Calculated properties

Ag3Cd in P63/mmc, (0001) surface, 4.7 Å film; PET-OMat-S (machine-learned potential); surface energy γ: 0.65 J/m^2
rutile O2Sn(001) surface, 4.9 Å thick film; DFT-PBE; surface energy γ: 1.91 J/m^2